Simulation summary

HISS + one-dimensional multiphonon theory with HSE06 coupling predicts that an Os_Ti center in tetragonal SrTiO3 (space group #140) (net spin 3 μB at charge +1 and 2 μB at charge 0) (remark: depends on the cell's size; may include a distortion of the host itself; other routes probably dominate; such values missed their lab check badly, and real capture can be far faster) has a direct multiphonon hole capture cross-section at 300 K, charge state 0 of 3e-24 cm².
optB88-vdW//rev-vdW-DF2 gives the reaction O3* → O2* + O* on Ir(111) precovered with 1.9 hfac per nm² (1.61 nm² cell, hfac: hexafluoroacetylacetonate) (remark: not checked against measurements; the layer rearranges into a higher form than its reference, and a lower one may exist; an adsorbed state may be short-lived; it may split as it lands) a ΔrE for separately adsorbed species of -2.04 eV.